Computed values

Within HSE06 on r2SCAN geometries, an O atom (bonded to 2 In and 2 Zn at 1.92 to 2.24 Å) in a-In–Ga–Zn–O with cation ratio In:Ga:Zn = 3:1:1 (pristine structure from quench run 3) (remark: such values missed their lab check; a learned potential made the glass) is found to have a C_Q (e²qQ/h) of ¹⁷O of 2.22 MHz.

Within HSE06 on r2SCAN geometries, an O atom (bonded to 3 In and 1 Ga; 2.87 Å from the defect) at an O vacancy (charge +2; the missing O was bonded to 2 In and 1 Ga; nearest metals In at 2.2 Å, Ga at 2.9 Å, Zn at 3.2 Å, In at 3.4 Å and Ga at 3.8 Å) in a-In–Ga–Zn–O with cation ratio In:Ga:Zn = 2:1:1 (remark: such values missed their lab check; a learned potential made the glass) is found to have a C_Q (e²qQ/h) of ¹⁷O of -3.64 MHz.